Computed values

According to r²SCAN, PtPb2 (space group Pa-3) has an enthalpy of formation of -0.19 eV atom⁻¹.